Computed values

According to HSE06+D3(BJ), Sn3TeSe5 (R3) (remark: doubtful: it includes the strain energy of another functional's geometry) has a formation enthalpy of -0.38 eV/atom.
According to PBEsol, Al5As2Bi2N (No. 160) (on the lattice of Al5NAs2Sb2) has an electronic DOS in a window of about ±0.2 eV centered on the Fermi energy of 0.212 states/eV per atom.
At the LDA level, C3S8 (P-1) (at 3 GPa) shows a calculated electronic band gap of 0.75 eV.
According to PBEsol, Ag3Mg4Ru (No. 123) has a V/N of 16.9 Å³ per atom.
According to EAM (force field), Au8Fe3 (No. 12) (on the lattice of Fe3Pd8) has a Voigt–Reuss–Hill shear modulus of 50.77 GPa, a VRH-averaged elastic modulus E of 142.8 GPa, a Poisson's ratio ν_H in the Hill approximation of 0.406, an aggregate compressional wave velocity V_P of 4.123 km s⁻¹, an isotropic aggregate V_S of 1.640 km s⁻¹ and a Θ_D (elastic) of 229.8 K.
At the DD-r2SCANH level, Br6CsI (No. 2) (started as P-1) shows a calculated electronic band gap of 3.41 eV.
According to r2SCAN0, ordered Rb0.5K0.5Cu2Cl2I (No. 6) (+4.5% biaxial strain in the (100) plane, other dimensions held) has a calculated minimum direct band gap of 4.302 eV.
According to PBEsol, Au4Mn (No. 12) (remark: not the ground state) has an electronic DOS in a window of about ±0.4 eV centered on the Fermi energy of 0.393 states/eV per atom and a largest on-site spin moment of 3.918 μB. In the lab, Au4Mn (I4/m) shows an ordered moment of 4.15 μB (for Mn, ordered alloy).
At the MACE-MPA-0 (machine-learned potential) level, V3Rh2 (C2/c) shows a V/N of 13.8 Å³ per atom.
At the HSE06 level, HfZr2CrC4 (P-1) (P-1 order) (remark: doubtful: it includes the strain energy of another functional's geometry) shows an energy relative to the ordered C2/m structure of 6.732 meV atom⁻¹.
According to r2SCAN, CuLuO3 (No. 57) (+1.5% shear strain between [010] and [001]) (remark: doubtful) has an electron effective mass of 3.38 m₀.
At the r2SCAN+rVV10 level, C6H2F4O2 (No. 14) (at 0.5 GPa) (remark: doubtful) shows a directional harmonic mean hole mass ⟨1/m_h*⟩⁻¹ of 7.343 m₀.